First-principles data

DFT (r2SCAN) gives Sc2Pd5Ag (Pbam) a N(EF) of 0.21 per eV per atom.
DFT (r2SCAN) predicts that Ho4Ir7Ge6 (Im-3m, cubic) has a N(EF) of 0.30 per eV per atom.
DFT (r2SCAN) predicts that Hf3Ru5B2 (P4/mbm, tetragonal) has a N(EF) of 0.59 per eV per atom.
DFT (r2SCAN) gives Sc2HfAl9 (P4/mmm, tetragonal) a N(EF) of 0.30 per eV per atom.
DFT (r2SCAN) predicts that LaAu4InAl2 (R-3m, rhombohedral) has a N(EF) of 0.31 per eV per atom.
DFT (r2SCAN) predicts that Sr2ScMg3Sn4 (P-4m2, tetragonal) has a N(EF) of 0.30 per eV per atom.
DFT (r2SCAN) gives Pd3PtIn4 (R-3m, rhombohedral) a N(EF) of 0.32 per eV per atom.
DFT (r2SCAN) predicts that TaWC (P3m1, trigonal) has a N(EF) of 0.32 per eV per atom.